BaAuTeF in P-6m2; r²SCAN+rVV10; total magnetic moment per atom: 0.0 Bohr magnetons per atom
La7Se8 in Fm-3m; r²SCAN; total magnetic moment per atom: 0.0 Bohr magnetons per atom
BaEuSi4 in I-4m2; r²SCAN; total magnetic moment per atom: 0.0 Bohr magnetons per atom
tetragonal dimolybdenum nitride; r²SCAN; total magnetic moment per atom: 0.0 Bohr magnetons per atom
HoNi4Cd in F-43m; r²SCAN (remark: 4f moments left out); total magnetic moment per atom: 0.1 Bohr magnetons per atom
MnRuPt8 in P4/m; r²SCAN; total magnetic moment per atom: 0.0 Bohr magnetons per atom
NdTa3S6 in R32; PBE (remark: 4f moments left out); total magnetic moment per atom: 0.0 Bohr magnetons per atom
anti-Ruddlesden–Popper Ba4As2O in I4/mmm; r²SCAN; total magnetic moment per atom: 0.0 Bohr magnetons per atom
Ba2MgMoO6 in R-3m; r²SCAN+rVV10; total magnetic moment per atom: 0.0 Bohr magnetons per atom
Ca4CdSb4 in Cmce; r²SCAN+rVV10; total magnetic moment per atom: 0.0 Bohr magnetons per atom
GdPd7Be in F-43m; r²SCAN (remark: the magnetic order is undecided); total magnetic moment per atom: 0.8 Bohr magnetons per atom
CsCl-type barium telluride; PBE; total magnetic moment per atom: 0.0 Bohr magnetons per atom
Pb4InTe5 in I4/mmm; r²SCAN+rVV10; total magnetic moment per atom: 0.0 Bohr magnetons per atom
K2LiGaF6 in Fm-3m; r²SCAN; total magnetic moment per atom: 0.0 Bohr magnetons per atom
Ba2ZnAs2 in Ibam; PBE; total magnetic moment per atom: 0.0 Bohr magnetons per atom
CaNi3ZnIn in P-62m; r²SCAN; total magnetic moment per atom: 0.0 Bohr magnetons per atom
Zr2ZnB2 in P-6m2; PBE; total magnetic moment per atom: 0.0 Bohr magnetons per atom
Bi2B3O6(PO4) in C2; r²SCAN; total magnetic moment per atom: 0.0 Bohr magnetons per atom
Mn3Pt4 in I4/mmm; PBE; total magnetic moment per atom: 0.0 Bohr magnetons per atom
CuTa3S6 in P6322; r²SCAN; total magnetic moment per atom: 0.0 Bohr magnetons per atom
LiInSi2Se6 in Cc; r²SCAN+rVV10; total magnetic moment per atom: 0.0 Bohr magnetons per atom
RbFe2F7 in Pmc21; r²SCAN+U; total magnetic moment per atom: 0.0 Bohr magnetons per atom
LiF3 in R-3m; PBE; total magnetic moment per atom: 0.0 Bohr magnetons per atom
LiFeF5 in C2/c; r²SCAN+U; total magnetic moment per atom: 0.0 Bohr magnetons per atom
Na5N8 in I4/mmm; r²SCAN; total magnetic moment per atom: 0.0 Bohr magnetons per atom
TiFe3Co8Al4 in R-3m; r²SCAN; total magnetic moment per atom: 1.0 Bohr magnetons per atom
NaLiS in P4/nmm; HSEsol; total magnetic moment per atom: 0.0 Bohr magnetons per atom
Pb2Mn3O8 in C2/m; r²SCAN+U; total magnetic moment per atom: 0.7 Bohr magnetons per atom
Na3CuF4 in R3m; r²SCAN+rVV10; total magnetic moment per atom: 0.0 Bohr magnetons per atom
Sr2HfGeO6 in Fm-3m; r²SCAN; total magnetic moment per atom: 0.0 Bohr magnetons per atom
W5SiB2 in I4/mcm; PBE; total magnetic moment per atom: 0.0 Bohr magnetons per atom
Lu2Zr2N in P-3m1; r²SCAN; total magnetic moment per atom: 0.2 Bohr magnetons per atom